Calculated properties

TiPtCuAl [F-43m], (110) surface, 10.8 Å film; optB88-vdW; electron work function: 4.53 eV
InAl5As6 [P1], neutral Al-on-As antisite (site 3 of 3), 36-atom cell, from the pure elements; DFT-PBEsol (remark: doubtful); E_form: 3.52 eV
monoclinic Zn4SSe3 [Cm]; DFT-PBEsol; mean atomic volume: 21.6 Å³/atom
tetragonal IrCoAl2 [P4/mmm]; DFT-r2SCAN; formation energy per atom: -0.80 eV per atom
orthorhombic NbW [Amm2], (010) facet, 11.2 Å film; HSE12s (remark: doubtful: it includes the strain energy of another functional's geometry); surface energy σ: 3.58 J/m^2
tetragonal LaAgIn5 [P4/mmm], neutral indium interstitial (In_{i}), 28-atom cell, from the pure elements; DFT-PBEsol; E_form: 0.55 eV
hexagonal HfTiAsP [P-6m2]; DFT-r2SCAN; mean density of states in a window of roughly ±0.4 eV centred on E_F: 0.337 states/eV per atom
hexagonal CoIn6Bi2 [P-62m]; MACE-MPA-0 (machine-learned potential); mean atomic volume: 26.0 Å³/atom
hexagonal Hf3Cu4Si2 [P-62m], (10-10) facet, 10.8 Å film; DFT-PBEsol; mean density of states in a window of roughly ±0.2 eV centred on E_F: 0.580 states/eV per atom
Pd2CoCuO4 [P2/m]; DFT-HSE06; calculated bandgap energy: 0.00 eV
orthorhombic Na2Pd3O4 [Immm], iron substituting for palladium (FePd) (site 2 of 2), 1 in 12; DFT-r2SCAN; energy of substitution: -1.16 eV
orthorhombic ZrIrCu [Cmcm], (100) facet, 6.3 Å film; DFT-r2SCAN; electron work function: 4.40 eV
orthorhombic Ca2Zn4Ga3Al [C222], lead substituting for gallium (PbGa) (5-fold site), 1 in 9; DFT-r2SCAN; lattice constant a: 5.892 Å; length of lattice vector b: 5.903 Å; length of lattice vector c: 11.06 Å; average distance from the impurity site to the 5 nearest atoms: 2.737 Å; relative change in volume per atom: 2.481 %
monoclinic LuInI6 [C2], 2D sheet, 2 layers; PBEsol+D3; IP: 6.15 eV
hexagonal Co2PdNi [P-6m2]; DFT-PBEsol; bulk modulus K: 221 GPa
tetragonal HZO [P-4m2], tantalum substituting for hafnium (TaHf), under +1.2% of biaxial strain in the (001) plane, 25% Ta; DFT (LDA) (remark: doubtful: the moment doesn't fit the electron count, so bands are partly filled on this k-mesh); net magnetic moment of the simulation cell (spin only): 0.508 μB; largest local magnetic moment (spin contribution): 0.383 μB